First-principles data

[HISS] intermetallic Ti₂Pd₂In (space group P4/mbm), (100) slab, 14.7 Å film: calculated energy band gap = 0.00 eV
[mBEEF] intermetallic Mg₃AuAg₂ (space group P4/mmm): electronic density of states near the Fermi level (within about 0.2 eV) = 0.281 states/eV per atom
[DFT-r2SCAN] In₄AsSb₃ (space group C2/m), (010) slab, 8.3 Å film: vacuum work function = 4.73 eV
[PBEsol+DMFT] Hf₃Ti₂VN₆ (hafnium titanium vanadium nitride) (space group P3m1), neutral Va_Ti center (site 2 of 2), 48-atom cell: largest local d moment surviving at long times in the paramagnet = 0.810 μ_B, maximum instantaneous local moment of a d shell = 1.944 μ_B